DFT results

Crystal  Case  Functional  Remark  Result
bare Ru(0001)  reaction AlMe3 → C3H8Al* + H* (by C-H scission; AlMe3 = trimethylaluminium) at a full inhibitor layer of butanethiol (bound by BuSH → C4H9S* + ½ H2; 5.7 per nm²), less one molecule per cell,, 1.57 nm² cell  optB88-vdW//r2SCAN+rVV10  not checked against measurements; other bonds change too  adsorbed-product state energy with respect to the isolated reactants -1.27 eV
elementary step MoI$_2$* + H* → MoI* + HI* on Mo(110)  -  rev-vdW-DF2  this method puts whole depositions too far uphill; a bond is so stretched that an adsorbate may be little more than its pieces  reaction energy for separately adsorbed reactants and products 2.37 eV